crystal & space group & case & theory & remark & result \\
\hline
amorphous Al$_2$O$_3$ film surface with an areal OH density of 7.2/nm² & - & reaction O-H* + Ru(EtCp)2 → O-Ru(EtCp)* + EtCpH (Ru(EtCp)2 = bis(ethylcyclopentadienyl)ruthenium) at a full inhibitor layer of (dimethylamino)trimethylsilane (bound by SiMe3(NMe2) + H* → SiC3H9* + C2H7N; 2.7 per nm²), less one molecule per cell,, 1.11 nm² supercell, gas pressure 10 Pa & transition-state theory on HSE06-D3(BJ)//r²SCAN+rVV10 & not checked against measurements; an unconfirmed saddle; one patch of a glass that a learned potential made; the slab has a lower form; with estimated vibrations & base-10 logarithm of the per-site net rate in s⁻¹ at 150 °C, assuming no competing reactions -27.4; base-10 logarithm of the per-site net rate in s⁻¹ at 250 °C, assuming no competing reactions -22.7; base-10 logarithm of the per-site net rate in s⁻¹ at 350 °C, assuming no competing reactions -19.4 \\
the reaction CH3CCHCCH2* → CH2CCHCCH2* + H* on Ni/Si-terminated NiSi(111) & - & - & harmonic transition-state theory on RPBE//rev-vdW-DF2 & - & log10 k$_{fwd}$ (s⁻¹) at 200 °C 1.1; log10 k$_{fwd}$ (s⁻¹) at 300 °C 3.2; log10 k$_{fwd}$ (s⁻¹) at 400 °C 4.6; log10(k$_{rev}$/s⁻¹) at 300 °C, per site at unit coverages 2.9 \\
Ruddlesden-Popper Ca2HfO4 & - & (001) film at 0% biaxial strain, space group Pbca, the ideal Ruddlesden-Popper cell's axes a ≤ b & PBEsol & the same calculation in PBEsol on the r2SCAN+rVV10 structure missed its lab check & aa component of the electronic dielectric tensor 4.06; relative permittivity at optical frequencies for E ∥ b 4.06; high-frequency dielectric constant along c 3.99 \\
amorphous SiO$_2$ film surface with an areal OH density of 4.1/nm² & - & reaction O-H* + HfCp(NMe2)3 → O-Hf(C5H5)(NMe2)2* + HNMe2 (HfCp(NMe2)3 = (cyclopentadienyl)tris(dimethylamido)hafnium) at a full inhibitor layer of acetic acid (bound by AcOH + OH* → C2H3O2* + H2O; 3.4 per nm²), 1.45 nm² supercell, gas pressure 10 Pa & transition-state theory on HSE06-D3(BJ)//r²SCAN+rVV10 & not checked against measurements; an unconfirmed saddle; one patch of a glass that a learned potential made; the slab has a lower form; with estimated vibrations & base-10 logarithm of the per-site net rate in s⁻¹ at 150 °C, assuming no competing reactions -7.7; base-10 logarithm of the per-site net rate in s⁻¹ at 250 °C, assuming no competing reactions -7.2; base-10 logarithm of the per-site net rate in s⁻¹ at 350 °C, assuming no competing reactions -6.8 \\
the aqueous half-reaction [RuO3(OH)(H2O)]⁻ + H2O + 2 H⁺ + 2 e⁻ ⇌ [Ru(OH)5(H2O)]⁻ & - & - & ωB97M-V/C-PCM//B3LYP-D4 with no outer waters & the same calculation in ωB97M-V/SMD missed its lab check & standard reduction potential on the SHE scale 1.10 V \\
TaP & I41md & free-standing 0.5 nm thick (100) film, 3 atomic layers, 300 K, current along [010] & PBEsol on rescaled r²SCAN geometries & not checked against measurements & ballistic Landauer conductance per width 3.68 G₀/nm; ballistic conductance normalised to cross-sectional area 0.575 ×10¹⁵ S/m²; ratio of ballistic conductance per cross-sectional area to that of the bulk 11.3; CRTA conductivity divided by the bulk value at identical τ 5.49; percentage of ballistic conductance carried by majority-spin electrons 61 % \\
rearranged, initially bare β-Ga$_2$O$_3$(010) with 5.1 O/nm² each replaced by 2 F & - & 1.37 nm² surface cell & RPBE//r²SCAN+rVV10 & a rebuilt layer, which a real surface needn't reach & vacuum level shift relative to the unmodified surface, referenced to the electrostatic potential deep in the slab 0.11 eV \\
gas-phase reaction SeH(vinyl) → Se + C2H4 & - & - & CCSD(T)//PBE0-D3(BJ) & not checked against measurements & reaction enthalpy change, ΔH$_{rxn}$ (298 K) 154.6 kJ mol⁻¹ \\
third intermediate in the aqueous cleavage of the Si-N bond of SiF3-N(SiH3)2 (a cluster model of silicon nitride) by HO2⁻ (keeping its O-O bond) & - & 3 further explicit waters, etchant at 1 mol/L, associative path; at this point: adduct & ωB97M-V/SMD//B3LYP-D4 & - & bond order (Wiberg) of the Si–N linkage to the departing fragment 0.37; IAO charge on the central Si atom 1.91 e; IAO-derived partial atomic charge on the N being displaced -1.10 e \\
AbA CaC stacking configuration of the H-WSTe-on-WSe$_2$ bilayer (Te-W-S, Te facing WSe$_2$) & - & sites labeled bottom to top, uppercase for anions and lowercase for cations, strained to the same lattice parameter & optB86b-vdW & not checked against measurements & E$_{VBM}$ − E$_{vac}$ (top side) -5.958 eV; conduction band edge with respect to the vacuum level above the slab -5.028 eV \\
In-Ga-Zn oxide (amorphous, 4:2:3 metal atomic ratio) & - & O atom (neighbours Ga at 1.82 Å (which has 4 O), In at 2.06 Å (5 O), In at 2.15 Å (5 O)), pristine structure from quench run 4, 1 eV line broadening, absolute energy scale set by the measured peak of ZnO & r²SCAN with half a core hole & not checked against measurements; a learned potential made the glass & O K-edge absorption intensity at the top of peak 1 of 3 (as a cross section) 0.90 Mb; maximum cross-section σ$_{max}$ of O K-edge absorption peak 2 of 3 0.85 Mb; absolute height of the 3rd of 3 oxygen K-edge absorption peaks 0.70 Mb \\
V_O in amorphous In-Ga-Zn-O (In:Ga:Zn = 3:1:1 at. ratio) & - & structure 2, 168 atoms per cell & HISS + transition-state theory with r²SCAN prefactors & a learned potential made the glass; not checked against measurements & lg(D / cm² s⁻¹) at 100 °C for q = +2 -23.1; lg(D / cm² s⁻¹) at 200 °C for q = +2 -18.4; lg(D / cm² s⁻¹) at 300 °C for q = +2 -15.5; lg(D / cm² s⁻¹) at 400 °C for q = +2 -13.4 \\
NiAl (nickel monoaluminide) & Pm$\bar{3}$m & Mn diffusion via vacancies, substitutional on the Ni site, paired with a Ni vacancy, chemical potentials limited by the elemental phases or spontaneous vacancy formation, competing compounds neglected & optB86b-vdW on r²SCAN geometries & the same calculation in r2SCAN missed its lab check; an upper bound; diffusion in real samples may be far faster & activation energy of diffusion with equilibrium vacancies, Ni-rich 3.55 eV; activation energy of diffusion with equilibrium vacancies, Al-rich 2.49 eV \\
Ti (titanium) & P6$_3$/mmc & intrinsic I$_2$ fault on the (0001) plane, ε$_⊥$ = −3% (tension positive), energies as enthalpies at the resulting constant normal stress & LDA on r²SCAN geometries & not checked against measurements & fault energy per unit area 360 mJ/m² \\
SiCl* on Rh(111) & - & surface cell area 1.01 nm² & rev-vdW-DF2 & at best metastable in rev-vdW-DF2; may be far too high, as forms that rebuild the surface were set aside & eΦ at an adsorbate coverage of 10.9 per nm² 5.26 eV; Bader net charge per adsorbed species (mean) at 10.9/nm² 0.65 e \\
bare TiN(100) versus amorphous SiO2 with 4.1 OH per nm² & - & initial uptake of (1-ethyl-1,4-cyclohexadiene)(ethylbenzene)ruthenium after the inhibitor acetylacetone (enol) (100 Pa; a full layer wherever it stays), precursor at 10 Pa & transition-state theory on rev-vdW-DF2//r²SCAN+rVV10 (no better than guessing on published processes) & this method missed its lab check on sticking probabilities; first steps on ideal surfaces, not a film's selectivity; one patch of a glass that a learned potential made; the limits are for a further step that takes 1 s or no time; the reference surface relaxed to a lower form; the slab has a lower form; this approach missed its lab check on selectivity; uptake on SiO2 is rough; uptake on TiN(100) may be too low & lower limit of lg(r_TiN(100)/r_SiO$_2$) at 150 °C -62.7; lower limit of lg(r_TiN(100)/r_SiO$_2$) at 250 °C -50.7; lower limit of lg(r_TiN(100)/r_SiO$_2$) at 350 °C -42.4; upper limit of the base-10 logarithm of the uptake rate on TiN(100) relative to SiO$_2$ at 150 °C -56.6; upper limit of the base-10 logarithm of the uptake rate on TiN(100) relative to SiO$_2$ at 250 °C -42.9; upper limit of the base-10 logarithm of the uptake rate on TiN(100) relative to SiO$_2$ at 350 °C -35.2 \\